Hf2NbGe [P4/mmm], (110) surface, 9.8 Å film by r²SCAN => density of electronic states g(E) within roughly 0.2 eV on either side of the Fermi level 0.763 states/eV per atom
Pd2Pt4V(110) surface [C2/m, monoclinic], 3.5 Å film by r²SCAN => density of electronic states g(E) within roughly 0.2 eV on either side of the Fermi level 0.806 states/eV per atom
Rh3Mg2Ge2(10-11) surface [R-3m, rhombohedral], 10.9 Å film by OFR2 => density of electronic states g(E) within roughly 0.2 eV on either side of the Fermi level 0.524 states/eV per atom
NbCs2Br2I4(110) surface [C2/m, monoclinic], 20.4 Å film by TASK => density of electronic states g(E) within roughly 0.2 eV on either side of the Fermi level 0.719 states/eV per atom
Mg3Sc4Cu [P4/mmm], (110) surface, 9.2 Å film by PBEsol (remark: doubtful) => density of electronic states g(E) within roughly 0.2 eV on either side of the Fermi level 1.339 states/eV per atom
NiPtF2(11-20) surface [R-3m, rhombohedral], 4.2 Å film by HSE06 => density of electronic states g(E) within roughly 0.2 eV on either side of the Fermi level 0.118 states/eV per atom, maximum spin magnetic moment on a single atom 1.780 μB
Ni2LaMgAs2 [P-3m1, trigonal] by WC => density of electronic states g(E) within roughly 0.2 eV on either side of the Fermi level 0.515 states/eV per atom
ZnAgPdBa(11-20) surface [R3m, rhombohedral], 11.2 Å film by optB86b-vdW => density of electronic states g(E) within roughly 0.2 eV on either side of the Fermi level 0.478 states/eV per atom
NiBi4 [P4/nbm], (101) surface, 9.0 Å film by LDA (remark: doubtful) => density of electronic states g(E) within roughly 0.2 eV on either side of the Fermi level 0.496 states/eV per atom
TiZrAs2(11-20) surface [R3m, rhombohedral], 5.5 Å film by PBEsol => density of electronic states g(E) within roughly 0.2 eV on either side of the Fermi level 0.673 states/eV per atom
CuCo3, thin film exposing the (11-20) face, about 7 Å thick ({110} on the underlying cubic axes), with Pt for the outermost Cu by AM05 => density of electronic states g(E) within roughly 0.2 eV on either side of the Fermi level 1.043 states/eV per atom, spin polarization P close to the Fermi level -72.94 %, maximum spin magnetic moment on a single atom 1.869 μB
PdGaO2 [R-3m] by HSE06 => density of electronic states g(E) within roughly 0.2 eV on either side of the Fermi level 0.082 states/eV per atom
Ni2Co5Fe(100) surface [I4/mmm, tetragonal], 6.9 Å film by r²SCAN+rVV10 => density of electronic states g(E) within roughly 0.2 eV on either side of the Fermi level 0.883 states/eV per atom, spin polarization P close to the Fermi level -69.26 %, maximum spin magnetic moment on a single atom 3.191 μB
CuAu2Pd2 [C2/m, monoclinic] by optB88-vdW => density of electronic states g(E) within roughly 0.2 eV on either side of the Fermi level 0.359 states/eV per atom
Ru3Ir [Imm2], (100) surface, 6.8 Å film by PBEsol => density of electronic states g(E) within roughly 0.2 eV on either side of the Fermi level 1.306 states/eV per atom
ZnIr2Sc3(101) surface [P4/mmm, tetragonal], 6.1 Å film by HSE06 (remark: doubtful) => density of electronic states g(E) within roughly 0.2 eV on either side of the Fermi level 0.626 states/eV per atom
Mn2CaSb2(11-20) surface [P-3m1, trigonal], 6.3 Å film by PBEsol (remark: not the ground state) => density of electronic states g(E) within roughly 0.2 eV on either side of the Fermi level 0.686 states/eV per atom, spin polarization P close to the Fermi level -11.63 %, maximum spin magnetic moment on a single atom 2.936 μB
InPdPtZr(110) surface [F-43m, cubic], 9.3 Å film by r²SCAN+SOC => density of electronic states g(E) within roughly 0.2 eV on either side of the Fermi level 0.600 states/eV per atom
Al2EuGe2 [P-3m1, trigonal] by HSE12 => density of electronic states g(E) within roughly 0.2 eV on either side of the Fermi level 0.075 states/eV per atom, spin polarization P close to the Fermi level 52.48 %, maximum spin magnetic moment on a single atom 6.943 μB
SnAuSb(001) surface [P213, cubic], 10.0 Å film by TM => density of electronic states g(E) within roughly 0.2 eV on either side of the Fermi level 0.349 states/eV per atom
Ag7Cu [Cmmm], (100) surface, 11.7 Å film by optPBE-vdW => density of electronic states g(E) within roughly 0.2 eV on either side of the Fermi level 0.269 states/eV per atom
Hf4ZrC2N3 [C2/m] by PBEsol => density of electronic states g(E) within roughly 0.2 eV on either side of the Fermi level 0.233 states/eV per atom
GaCoRhMn(110) surface [F-43m, cubic], 8.2 Å film by HSE06 => density of electronic states g(E) within roughly 0.2 eV on either side of the Fermi level 0.363 states/eV per atom, spin polarization P close to the Fermi level 8.11 %, maximum spin magnetic moment on a single atom 4.178 μB
HfTaN2 [P-3m1] by PBEsol => density of electronic states g(E) within roughly 0.2 eV on either side of the Fermi level 0.404 states/eV per atom, average Fermi velocity 4.970 10⁵ m/s